We ran r2SCAN+rVV10 on NiPtTe2 in R3m and found that its field gradient Vzz (Pt) is 7.16 ×10²¹ V/m² and its field gradient's asymmetry (Pt) is 0.00. When K3IrF7 in Cm is calculated with r²SCAN, the field gradient Vzz (Ir) is -40.8 ×10²¹ V/m², the field gradient's asymmetry (Ir) is 0.15, the quadrupole coupling size (Ir) is 805 MHz and the highest NQR line (Ir) is 404 MHz. When La2AuS4 in P21/c, no. 14 is calculated with r²SCAN, the field gradient Vzz (Au) is -34.9 ×10²¹ V/m², the field gradient's asymmetry (Au) is 0.93, the quadrupole coupling size (Au) is 461 MHz and the highest NQR line (Au) is 262 MHz. When Sr8ZnAl2 in C2/m, no. 12 is calculated with r²SCAN, the field gradient Vzz (Zn) is -1.22 ×10²¹ V/m², the field gradient's asymmetry (Zn) is 0.32, the quadrupole coupling size (Zn) is 3.58 MHz, the highest NQR line (Zn) is 1.05 MHz, the field gradient Vzz (Al) is -1.52 ×10²¹ V/m² and the field gradient's asymmetry (Al) is 0.73. When CaYPt in C2/m, no. 12 is calculated with r²SCAN, the field gradient Vzz (Pt) is 18.5 ×10²¹ V/m² and the field gradient's asymmetry (Pt) is 0.62. When V3NiAu in I4mm is calculated with r²SCAN, the field gradient Vzz (Au) is -11.6 ×10²¹ V/m², the field gradient's asymmetry (Au) is 0.03, the quadrupole coupling size (Au) is 154 MHz and the highest NQR line (Au) is 76.8 MHz. We ran r²SCAN on Ag2HgTcF8 in P2/m and found that its field gradient Vzz (Hg) is -42.2 ×10²¹ V/m², its field gradient's asymmetry (Hg) is 0.60, its quadrupole coupling size (Hg) is 395 MHz and its highest NQR line (Hg) is 209 MHz. When RhIrPt6 in P4/mmm, no. 123 is calculated with r²SCAN, the field gradient Vzz (Ir) is 1.52 ×10²¹ V/m², the field gradient's asymmetry (Ir) is 0.00, the quadrupole coupling size (Ir) is 29.9 MHz and the highest NQR line (Ir) is 15.0 MHz. When BaMg2AgAu in I4mm, no. 107 is calculated with r²SCAN, the field gradient Vzz (Au) is -12.1 ×10²¹ V/m² and the field gradient's asymmetry (Au) is 0.00. When CaAgAu2Ga2 in P-3m1, no. 164 is calculated with r²SCAN, the field gradient Vzz (Au) is 15.9 ×10²¹ V/m², the field gradient's asymmetry (Au) is 0.00, the quadrupole coupling size (Au) is 211 MHz and the highest NQR line (Au) is 105 MHz. We ran r²SCAN on Pd6Pt2Ge in P-1 and found that its field gradient Vzz (Pt) is -4.65 ×10²¹ V/m² and its field gradient's asymmetry (Pt) is 0.57. We ran r²SCAN on Cu2HgS in I-42d, no. 122 and found that its field gradient Vzz (Hg) is 3.39 ×10²¹ V/m² and its field gradient's asymmetry (Hg) is 0.00.